According to r2SCAN+rVV10, FrK2Ag3As2 (space group No. 166) has a cell volume per atom of 28.6 Å^3/atom. According to DFT (r2SCAN), IrInGa2 (space group Cmcm) has a cell volume per atom of 17.6 Å^3/atom.